According to G0W0@ωB97X-D3(BJ)//ωB97X-D3(BJ), gaseous Hacnac (name: 4-methylamino-3-penten-2-one) has a negative of the energy of occupied level 13 relative to vacuum, counted from the highest, degenerate levels grouped of 15.9 eV, a negative of the energy of occupied level 14 relative to vacuum, counted from the highest, degenerate levels grouped of 16.7 eV, a negative of the energy of occupied level 15 relative to vacuum, counted from the highest, degenerate levels grouped of 18.2 eV and a negative of the energy of occupied level 16 relative to vacuum, counted from the highest, degenerate levels grouped of 19.2 eV.
According to binary-encounter-Bethe (BEB) theory on G0W0 levels//ωB97X-D3(BJ), gaseous SiH3(hmds) (name: (bis(trimethylsilyl)amino)silane) (remark: this method missed its lab check) has a maximum total ionisation cross section by electron impact of 32.6 Å².
At the HISS level, an O vacancy near the interface of SiO2 on the (0001) and (000-1) faces of 4H-SiC (5.2 Å into the amorphous SiO2 from interface 1, the Si face, (0001), of 4H-SiC against SiO2, total charge +1, reaction: Si-H-Si → Si-Si + H on a nearby anion) (remark: one path at one site in one model; the products have a lower arrangement; not checked against measurements) shows an activation energy for the reverse reaction, E_a,r of 1.55 eV and a reaction energy (negative = exothermic) of 1.13 eV.
According to PBEsol on rescaled r2SCAN geometries, one O atom captured by the Ti monovacancy in cubic Ru1 Ti1 (Pm-3m) (remark: not checked against measurements) has a log10 of the vacancy concentration per host atom required to trap 50% of the O at 100 °C of -18.5, a log10 of the vacancy concentration per host atom required to trap 50% of the O at 400 °C of -10.7 and a log10 of the vacancy concentration per host atom required to trap 50% of the O at 800 °C of -7.1.
According to RPBE//r2SCAN+rVV10, the removal of one surface atom as Nb(g) on initially bare Nb(110), after adsorbing 6.5 H per nm² (0.92 nm² cell) (remark: not checked against measurements; an upper bound) has a lowest removal energy found among the sites, with any ligands supplied by the surface of 7.66 eV.
According to r²SCAN, substitutional Se on the O site (SeO) in monoclinic ZrO2 (P21/c) (O sublattice position coordinated by 4 Zr atoms, mean separation 2.21 Å, total spin magnetization 0 μB (charge state +6), 1 μB (charge state +5), metastable state of the +6 defect) (remark: it has rearranged away from the named sites; one charge is never the lowest (negative U); an unsure charge correction; this method missed its lab check) has a (5+/6+) charge transition level above the VBM of 0.02 eV and a (5+/6+) charge transition level below the CBM of 4.14 eV.
At the harmonic transition-state theory on r2SCAN+rVV10//rev-vdW-DF2 level, the reaction Rh(Me-amd)(CO)* → Rh(Me-amd)* + CO* on Si-terminated MnP-type RhSi(011) (axes b < a < c) precovered with 15.2 Si per nm² (1.58 nm² cell, Me-amd: N,N'-dimethylacetamidinate) (remark: the same calculation in rev-vdW-DF2 missed its lab check on clean surfaces' barriers; the surface itself rearranges; the barrier may be far too high, as the path may not begin at the reactant's lowest pose) shows a log10 k_b (s⁻¹ per site, unit coverages) at 300 °C of 9.3.
According to binary-encounter-Bethe (BEB) theory on G0W0 levels//ωB97X-D3(BJ), gaseous GeCpMe3 (name: (cyclopentadienyl)trimethylgermane) (remark: not checked against measurements) has a k_ion (Maxwellian electrons, k_BT = 2 eV) of 9.1e-16 m³/s, a k_ion (Maxwellian electrons, k_BT = 3 eV) of 6.5e-15 m³/s, a k_ion (Maxwellian electrons, k_BT = 5 eV) of 3.9e-14 m³/s and a k_ion (Maxwellian electrons, k_BT = 10 eV) of 1.9e-13 m³/s.